Simulation summary

hexagonal MoP in P-6m2, vacancy-mediated calcium diffusion, on Mo's site, paired with a vacancy of Mo; optB86b-vdW on r2SCAN geometries (remark: not checked against measurements; a structure wasn't relaxed in its final electronic state); Eb(solute–vacancy), with Eb > 0 for attraction: 0.25 eV